DFT results

We ran SOGGA on the (100) surface of CdGe2O5 (P-1) (9.7 Å film) and found that its calculated smallest direct gap is 1.744 eV.
We ran DFT-HSE06 on trigonal Cr3W4CN6 (P3m1, #156) (remark: doubtful: it includes the strain energy of another functional's geometry) and found that its formation energy is 0.1 eV per atom.
We ran DFT-HSE06 on monoclinic RbAuSeS2(100) (C2/c, #15) (12.1 Å slab) (remark: doubtful: the cells may differ in a second way, such as a distortion that only some of them made, so their differences needn't come from the stated change) and found that its calculated band gap is 2.6 eV.
When tetragonal ordered PbS0.5Se0.5(110) (P4/nmm, #129) (12.3 Å slab) is calculated with DFT-PBEsol, the surface energy is 0.2 J/m².